Simulation summary

antiferroelectric lead zirconium oxide, (001) in-plane biaxial strain of +2% by r²SCAN+rVV10 -> calculated smallest direct gap 3.233 eV
Na2InH5 (P4/mmm, #123) by GGA-PBEsol -> volume 14 Å³/atom
AuAlS2 (R3m, #160) by HSE -> onset of strong absorption (10 per μm) 3.133 eV, reflectance at 589 nm 24.65 %, refractive index at 589 nm 2.972, extinction coefficient at 589 nm 0.001, refractive index at 193 nm 2.658, extinction coefficient at 193 nm 1.379
AuAlGeSe4 (I-4) by r²SCAN (remark: doubtful) -> hole mass (harmonic mean over directions) 1.347 m_e